Simulation summary

Within PET-MAD-S 1.6 (machine-learned potential), CuCdAlSe3 (#8) is found to have a polycrystalline shear modulus in the Voigt-Reuss-Hill approximation of 21.97 GPa, a polycrystalline Young's modulus (Hill) of 58.61 GPa, a polycrystalline Poisson's ratio ν (Hill average) of 0.334, an isotropic aggregate VP of 4.152 km/s, a transverse wave speed cT in a polycrystalline solid of 2.073 km/s and an elastic-constant Debye temperature TD of 240.7 K.